Computed values

1. CaIr2Zn2 (P4/nmm): DFT (r2SCAN) net moment 0.00 μB per atom
2. Br1 C1 Th1 (C2/m, #12): r2SCAN+rVV10 net moment 0.00 μB per atom